Simulation summary

[DFT (r2SCAN)] tetragonal PtCo2Sc (space group P4mm) (remark: the magnetic order is undecided): maximum atomic magnetic moment μ_max = 1.96 μB, J_s = 0.70 T, absolute spin polarisation at the Fermi level = 43 %, lowest energy among non-FM spin configurations, referenced to FM = 0.0 meV per magnetic atom
[DFT (r2SCAN)] Ta3W (space group Immm), (015) surface: work function Φ = 4.07 eV
[r²SCAN+U+rVV10] InVI3 (space group R3c): largest altermagnetic splitting between spin-up and spin-down bands = 0.10 eV, mean altermagnetic spin-splitting energy ⟨ΔE⟩ = 0.019 eV, energy of the lowest non-altermagnetic order relative to the lowest altermagnetic order = 3.2 meV per magnetic atom
[DFT (r2SCAN)] cubic Fe2MnTi3N (space group Fd-3m): bulk modulus K = 163 GPa
[hybrid DFT (HSE06)] NaAgCuAuS2 (space group P2/c): calculated band gap = 1.31 eV
[r²SCAN+rVV10] monoclinic scandium(III) telluride (space group C2/c), no spin: calculated direct gap E_g^dir = 0.57 eV
[DFT (r2SCAN)] triclinic zinc thioaluminate (011) surface (space group P1): γ_surf = 0.39 J m⁻²
[DFT (r2SCAN)] hexagonal CuVSi (space group P-62m): atomic volume = 12.9 Å³ per atom
[DFT (r2SCAN)] hexagonal PtPdCo6 (space group P-6m2): calculated density = 11.39 g cm⁻³, formation energy with respect to competing phases = 8 meV/atom, atomization energy per atom = 4.82 eV/atom, D(E_F) = 0.44 per eV per atom
[DFT (r2SCAN)] tetragonal Ni4ScSi2 (100) surface (space group P42/mnm), no spin: γ_surf = 2.18 J m⁻²
[DFT (r2SCAN)] W3SiN5 (space group P321): net magnetization = 0.00 μB per atom
[HSE06, with r²SCAN's spin-orbit correction] tetragonal Zn3TeSe2 (space group I-4m2), light: lamp, lifetime: 1, gap: HSE06, bands: semilocal: calculated band-gap energy (E_g) in the PV cell = 1.90 eV